Calculations on Ti2Si (P-62m) with r²SCAN yield a formation energy of -0.72 eV/atom.